{"formula": "Zr₆VTe₂", "sg": "P6̄2m", "xc": "r2SCAN meta-GGA", "net magnetic moment [μB per atom]": 0.0}
{"formula": "Ti₃Ir₂CuGaAl₂", "sg": "Amm2", "xc": "r2SCAN meta-GGA", "remark": "metallic, and in good metals electrons carry most of the heat", "bulk over shear modulus": 1.92, "longitudinal sound speed [km/s]": 5.81, "transverse sound speed [km/s]": 3.22, "mean sound speed [km/s]": 3.59, "Debye temperature [K]": 435, "minimum lattice thermal conductivity [W/(m K)]": 1.1}
{"formula": "ErPtF₇", "sg": "P2₁/c", "xc": "r2SCAN meta-GGA", "mean Bader charge (Er) [e]": 2.42, "mean Bader charge (Pt) [e]": 2.11, "mean Bader charge (F) [e]": -0.65}
{"formula": "Ag2CrO4", "sg": "Fd-3m", "xc": "r2SCAN meta-GGA", "elastic constant (C11) [GPa]": 112, "elastic constant (C12) [GPa]": 86.3, "elastic constant (C44) [GPa]": 16.5}